Si(100)-(2×1) with two F atoms per dimer, one at each end, surface Si atom (bonded to F and 3 Si, and to N of the adsorbate; 1.3 Å below the adsorbate-free surface's top heavy atom) beside intact adsorbed HNMe2, coverage 0.85 per nm² | r2SCAN ΔSCF on r2SCAN+rVV10 geometries | BE(Si 2p3/2) relative to E_vac of the surface prior to adsorption (single-line experimental calibration): 106.89 eV | Si 2p3/2 binding energy shift relative to the substrate peak: 1.35 eV | Si 2p3/2 initial-state shift vs. the substrate line: 0.97 eV | final-state component of the Si 2p3/2 CLS (referenced to the substrate line): 0.38 eV
(101)-oriented α-cristobalite SiO2 with 4.9 × 10¹⁴ surface OCH3 groups/cm², surface Si atom (bonded to 4 O; 3.3 Å below the surface's top heavy atom; one of 4 alike) | r2SCAN ΔSCF on r2SCAN+rVV10 geometries (remark: its lab check passed, but had no case like this) | E_B(Si 2p3/2) (E_vac = 0, calibrated to one experimental line): 107.61 eV